DFT results

compound, symmetry, functional, share of the lattice thermal conductivity that is tunnelling between modes at 300 K by the Boltzmann equation in r2SCAN+U [%], ratio of the best direction's lattice thermal conductivity to the worst's at 300 K by the Boltzmann equation in r2SCAN+U, lattice thermal conductivity in its worst direction at 300 K by the Boltzmann equation in r2SCAN+U [W/(m K)], "mean width of the phonons, as a share of their frequency, at 300 K by the Boltzmann equation in r2SCAN+U [%]", mean lattice thermal conductivity at 300 K by the Boltzmann equation in r2SCAN+U [W/(m K)]
cubic Mg6NiO8, "Fm-3m, No. 225", Boltzmann equation in r2SCAN+U, 3.62, 1.00, 20.51, 0.71, 20.51